Formula & Case & Theory & Remark & ¹³⁹La Fermi contact hyperfine coupling [MHz] & Anisotropic ¹³⁹La hyperfine coupling constant b (A∥ = a + 2b) [MHz] \\
\hline
A-La2O3 & Y_La-O_i associate, charge -1, spin 1/2, about Cs symmetry, nucleus: La with 8 O at 2.37 to 3.21 Å, 2.39 Å from the atom with the most spin, mean of 2 alike & HSE06 & this charge is never the stable one; the isotropic part lacks core polarization & -17.6 & -1.19 \\